| Compound | Space group | Method | Elastic constant C11 [GPa] | Elastic constant C12 [GPa] | Elastic constant C13 [GPa] | Elastic constant C33 [GPa] | Elastic constant C44 [GPa] | Elastic constant C66 [GPa] |
|---|---|---|---|---|---|---|---|---|
| Zn4BeS5 | I-4m2, #119 | DFT-r2SCAN | 144 | 35.3 | 65.4 | 119 | 53.7 | 25.7 |